DFT results

Within HSE06, a V_O–2F complex near the Si<sub>4</sub>O<sub>5</sub>N<sub>2</sub>/Si(001) interface (4.7 Å into the amorphous Si4O5N2 from interface 1) (remark: one site in one model; the defect moves or rebonds away from this site; its rebonding leaves an atom further out short of a bond; its depth differs with its charge; not checked against measurements) is found to have a binding energy (positive if bound) relative to 2 separate atoms of interstitial F 4.7 Å into the amorphous Si4O5N2 (Fermi level at the VBM of Si) of 6.23 eV.